First-principles data

* HfZr$_{2}$TiN$_{2}$ (010) (Amm2), 7.7 Å film: GGA-PBE surface energy γ 2.19 J/m2
* 4H-silicon carbide (10$\bar{1}$0) (P6$_{3}$mc), 8.1 Å film, hydrogen-capped: WC VBM depth below vacuum 5.01 eV
* In$_{2}$NP (110) (Pmc2$_{1}$), 16.6 Å film: GGA-PBEsol electron affinity 4.83 eV
* vanadium nitride (11$\bar{2}$0) (P6$_{3}$/mmc), 5.5 Å film: GGA-PBE calculated E$_{g}$ 0.00 eV [experimental value: bulk VN (NaCl type, Fm-3m): band gap = 0 eV (a metal, no gap)]